| Compound | Method | Remark | Exchange rate per path with a surface atom at 25 °C [s⁻¹] | Exchange rate per path with a surface atom at 100 °C [s⁻¹] | Exchange rate per path with a surface atom at 250 °C [s⁻¹] | Exchange rate per path with a surface atom at 400 °C [s⁻¹] |
|---|---|---|---|---|---|---|
| a single W adatom on Al(111) with W in a quarter of its top layer | transition-state theory on PBEsol | not checked against measurements; the adatom is partly embedded, or the surface buckles under it; the added element's arrangement is assumed; the prefactor is assumed, and may be tenfold off | 82000 | 4e+06 | 3.5e+08 | 4.6e+09 |